DFT results

At the r2SCAN with semicore states level, an O atom (bonded to 2 Ga and 1 Zn at 1.86 to 2.04 Å) in reduced-density amorphous InGaZnO4 (ρ = 5.24 g cm⁻³) (quenched sample no. 4, free of defects) (remark: such values missed their lab check; a learned potential made the glass) shows a ¹⁷O quadrupole coupling constant (C_Q) of 6.24 MHz.